At the r²SCAN level, a (100)-oriented AgNiIn surface [I4mm] (7.9 Å film) shows a density of states within about 0.2 eV of the Fermi level of 0.555 states/eV per atom.
At the LDA level, a (11-20)-oriented RuCuAl4 surface [R-3m] (6.1 Å film) shows a density of states within about 0.2 eV of the Fermi level of 0.620 states/eV per atom.
At the LDA level, a (010)-oriented ZrTiN surface [Cmmm] (15.4 Å film) shows a density of states within about 0.2 eV of the Fermi level of 0.822 states/eV per atom.
According to PBEsol, a (001)-oriented cubic NbC surface (4.4 Å film) has a density of states within about 0.2 eV of the Fermi level of 0.352 states/eV per atom.
At the LDA level, a (110)-oriented fluorite-type Al2Cu surface [Fm-3m] (6.1 Å film) shows a density of states within about 0.2 eV of the Fermi level of 0.436 states/eV per atom.
At the PBE+D3(BJ) level, a sheet of TiSnS2Se2 [P2/m] (2 layers) shows a density of states within about 0.2 eV of the Fermi level of 0.227 states/eV per atom.
At the PBE level, a (001)-oriented rock-salt YAs surface [Fm-3m] (8.7 Å film) (remark: doubtful) shows a density of states within about 0.2 eV of the Fermi level of 0.081 states/eV per atom.
According to PBEsol, L10 NiFe has a density of states within about 0.2 eV of the Fermi level of 0.638 states/eV per atom, a mean Fermi velocity of 4.694 10⁵ m/s, a spin polarisation near the Fermi level of -47.93 % and a largest spin moment on one atom of 2.695 μB. Experiment gives Fe0.5Ni0.5 (alloy, Fm-3m) an ordered moment of 2.6 μB (for Fe, neutron diffraction and magnetometry).
According to PBEsol, a (110)-cut slab of IrAl (about 11 Å thick, with W for the outermost Al) has a density of states within about 0.2 eV of the Fermi level of 0.656 states/eV per atom.
At the PBEsol level, the (100) surface of W2MoSi6 [C2/m] (11.7 Å film) shows a density of states within about 0.2 eV of the Fermi level of 0.450 states/eV per atom.
At the r²SCAN level, a (110)-oriented L10 NiCu surface (14.2 Å film) (remark: doubtful) shows a density of states within about 0.2 eV of the Fermi level of 1.198 states/eV per atom.
According to LDA, the (110) surface of AgCuAl2 [P4mm] (8.0 Å film) has a density of states within about 0.2 eV of the Fermi level of 0.372 states/eV per atom.
At the PBE level, the (0001) surface of WPb2 [P6222] (10.1 Å film) shows a density of states within about 0.2 eV of the Fermi level of 0.926 states/eV per atom.
At the BLYP level, γ-TiCu [P4/nmm] shows a density of states within about 0.2 eV of the Fermi level of 0.633 states/eV per atom and a mean Fermi velocity of 3.820 10⁵ m/s.
At the revPBE level, CaGa2 [P63/mmc] shows a density of states within about 0.2 eV of the Fermi level of 0.130 states/eV per atom.
At the r²SCAN level, a (0001)-cut slab of ReFe3 (about 10 Å thick ({0001} on the underlying hexagonal axes)) (remark: doubtful) shows a density of states within about 0.2 eV of the Fermi level of 1.165 states/eV per atom.
According to PBE, a (10-10)-oriented AuCoAs2 surface [P-3m1] (13.3 Å film) has a density of states within about 0.2 eV of the Fermi level of 0.597 states/eV per atom.
According to PBEsol, a (10-10)-oriented NiPt surface [R-3m] (6.2 Å film) has a density of states within about 0.2 eV of the Fermi level of 1.672 states/eV per atom, a spin polarisation near the Fermi level of -53.90 % and a largest spin moment on one atom of 0.845 μB.
At the PBE level, a (100)-oriented NaFeAs surface [P4/nmm] (7.9 Å film) (remark: doubtful) shows a density of states within about 0.2 eV of the Fermi level of 1.267 states/eV per atom.
At the PBEsol level, CaMnZn2 [P4/nmm] shows a density of states within about 0.2 eV of the Fermi level of 0.715 states/eV per atom, a spin polarisation near the Fermi level of -48.25 % and a largest spin moment on one atom of 3.056 μB.
At the WC level, a (110)-oriented ordered Ta0.25Nb0.75 surface [Fm-3m] (4.6 Å film) shows a density of states within about 0.2 eV of the Fermi level of 1.301 states/eV per atom.
According to PBEsol, the (010) surface of LiTi2O4 [Imm2] (4.0 Å film) has a density of states within about 0.2 eV of the Fermi level of 0.465 states/eV per atom.
At the PBE level, a (110)-oriented WGeSi surface [I4mm] (4.6 Å film) shows a density of states within about 0.2 eV of the Fermi level of 0.887 states/eV per atom.
According to PW91, a (111)-cut slab of SrBi3 (about 12 Å thick, with Tl for the outermost Bi) (remark: doubtful) has a density of states within about 0.2 eV of the Fermi level of 0.363 states/eV per atom.
At the PBE level, NiPtGeSi [Pmn21] shows a density of states within about 0.2 eV of the Fermi level of 0.305 states/eV per atom, a shear modulus (Hill average) of 58.60 GPa, a Young's modulus (Hill average) of 154.7 GPa, a Poisson's ratio (Hill average) of 0.320, a longitudinal speed of sound in a polycrystal of 4.719 km/s and a transverse speed of sound in a polycrystal of 2.427 km/s.
According to PBE, LuZrSb [I4/mmm] has a density of states within about 0.2 eV of the Fermi level of 0.946 states/eV per atom.
According to revPBE, a (010)-oriented PtPdSi2 surface [Pmc21] (12.2 Å film) has a density of states within about 0.2 eV of the Fermi level of 0.443 states/eV per atom.
At the PBE+D3(BJ) level, a 2D sheet of MoReSe4 [Cm] (2 layers) shows a density of states within about 0.2 eV of the Fermi level of 0.429 states/eV per atom.
At the r²SCAN level, WMo [Imma] shows a density of states within about 0.2 eV of the Fermi level of 0.472 states/eV per atom and a mean Fermi velocity of 7.578 10⁵ m/s.
At the PBE level, In2SbBi [P21/m] (remark: doubtful) shows a density of states within about 0.2 eV of the Fermi level of 0.265 states/eV per atom.
At the PBEsol level, a (10-10)-oriented TiWGe surface [P-62m] (18.2 Å film) shows a density of states within about 0.2 eV of the Fermi level of 0.787 states/eV per atom.
At the PBE level, a (100)-oriented TiSi surface [Cmmm] (3.6 Å film) (remark: doubtful) shows a density of states within about 0.2 eV of the Fermi level of 1.085 states/eV per atom.